Computed values

| formula | space group | functional | calculated VBM–CBM gap [eV] |
|---|---|---|---|
| KHSO₅·H₂O | C2/c, monoclinic | HSE | 7.14 |